1. SrTiO$_3$(100) (Pm-3m) covered by TaN(10-10) (P-6m2): r2SCAN+rVV10 (remark: this method failed a lab check: work of separation) ideal work of separation (W$_{sep}$) 0.91 J/m²